Simulation summary

compound, space group, theory, result
defect chalcopyrite HgAl2Se4, -, hybrid DFT (HSE06), calculated Eg 2.46 eV
PdPt5Cu2, I4/mmm, hybrid DFT (HSE06), density of states within about 0.2 eV of the Fermi energy 0.606 states/eV per atom